According to a mean-field microkinetic model on optB88-vdW//rev-vdW-DF2 (worse than guessing on published processes), the thermal ALD cycle Ru(CH2CHCHCH2)(CO)3 / purge / H2O / purge for Ru on Ru(0001) (doses: 10 Pa for 2 s then 100 Pa for 10 s, with 5 s purges) (remark: this model missed its lab check; the precursor already loosens a ligand as it lands; the model has no sink for the precursor's carbon, so any that stays limits growth; no sign that the precursor is stable) has a highest temperature of the ALD window, scanned from 50 to 400 °C of 400 °C. According to a mean-field microkinetic model on r2SCAN+rVV10//rev-vdW-DF2 (worse than guessing on published processes), the thermal ALD cycle Rh(CH2CHCH2)(CO)2 / purge / H2 / purge for Rh on Rh(111) (doses: 10 Pa for 2 s then 100 Pa for 10 s, with 5 s purges) (remark: this model missed its lab check; the model has no sink for the precursor's carbon, so any that stays limits growth; no sign that the precursor is stable; the slab's lower magnetic state isn't used) has a highest temperature of the ALD window, scanned from 50 to 400 °C of 250 °C.